Computed values

| Formula | Space group | System | Theory | Remark | Average electron effective mass [m₀] |
|---|---|---|---|---|---|
| SnHgS3 | R-3, #148 | - | DFT (LDA) | - | 0.08 |
| ScSi2TaO8 | I-4m2, #119 | - | rSCAN | - | 1.83 |
| BSb | F-43m | - | DFT-PBEsol | - | 0.32 |
| HfSi4C5 | P3m1, #156 | - | DFT-PBE | - | 0.51 |
| InF3 | Pm-3m, #221 | -3% biaxial strain in the (110) plane | DFT-PBE | - | 0.41 |
| HfSSe | - | nanosheet | DFT-PBE | - | 0.39 |
| SnGeSe4 | I-4, #82 | - | DFT-PBE | - | 0.28 |
| Mg2NCl | R-3m, #166 | +3% shear strain between [11-20] and [1-100] | DFT (LDA) | - | 0.23 |
| Al2ScLaO6 | P-3m1, #164 | +1% biaxial strain in the (10-10) plane | DFT-PBE | - | 0.41 |
| Ge5SiN8 | I-4, #82 | +2% biaxial strain in the (001) plane | DFT-PBEsol | - | 0.24 |
| GeSi4C5 | R3m | +3% biaxial strain in the (0001) plane | DFT-PBEsol | - | 0.32 |
| Zn7SeSTe5 | Cm, #8 | - | DFT (LDA) | - | 0.10 |
| CdMgSiGeO6 | R3, #146 | - | DFT-PBEsol | - | 0.30 |
| GeBi2P2I2 | R-3m, #166 | on the lattice of GeBi2As2I2 | rev-vdW-DF2 | doubtful: the gap is so narrow that the bands may be inverted | 0.21 |
| Zn5PbSeTe5 | P3m1, #156 | - | GLLB-SC | - | 0.24 |
| NaCl-type NaI | - | +1% biaxial strain in the (111) plane, other dimensions held | DFT-PBEsol | - | 0.26 |